Calculated properties

[PBEsol] hydroxylated monoclinic HfO₂(1̄11) slab carrying 2.3 bridging and 2.3 terminal OH groups per square nanometer, band of the antisymmetric Hf-O stretch of OH bonded to two Hf (one mode per cell) at the reacting site after the step O-H* + HfI4 → O-HfI3* + HI, 1.3 nm² supercell (remark: not checked against measurements; the product may have lower forms; less sure, as it couples to atoms that were held; rough, from few k-points): infrared intensity (per cell, summed over both in-plane directions) = 110 km/mol
[LAK on r2SCAN geometries] amorphous In-Zn oxide (In:Zn = 1:3), O atom (bonded to 1 In and 3 Zn; 3.95 Å from the defect) at interstitial H (charge -1; as a hydroxyl; nearest metals Zn at 2.3 Å, Zn at 2.5 Å, Zn at 2.7 Å, In at 2.7 Å and In at 2.7 Å) (remark: such values missed their lab check; a learned potential made the glass; it may ionize in a larger cell; metals trap two of the electrons, and in HSE06 such forms are almost never as stable as charge +1): quadrupole coupling C_Q of ¹⁷O = 2.27 MHz